First-principles data

When unstrained AlSb (F-43m) is measured, the smallest direct gap is 2.22 eV (300 K, optical). GW (G0W0 from PBEsol) predicts that wurtzite aluminum antimonide in P6_3mc, No. 186 (+0.5% equibiaxial strain in (11-20)) has a calculated Eg^dir of 1.482 eV.
PBE predicts that MgCdZn2O4 in Pm (-0.8% biaxial strain in the (001) plane) has a calculated Eg^dir of 0.735 eV.